First-principles data

Li5RhO5 (C2/m) | r2SCAN meta-GGA | formation energy -1.68 eV per atom
triclinic C14H11N5 (P-1, #2) | r2SCAN+rVV10 | elastic constant (C24) 0.7 GPa | elastic constant (C25) -1.5 GPa | elastic constant (C26) -2.2 GPa | elastic constant (C34) 7.9 GPa | elastic constant (C35) -0.4 GPa | elastic constant (C36) -1.9 GPa